Computed values

## InBN2 (P3m1)
PET-OMAD-S (machine-learned potential) results
remark: without LO-TO splitting
highest phonon wavenumber at q = 0 (without LO–TO splitting): 1132 cm-1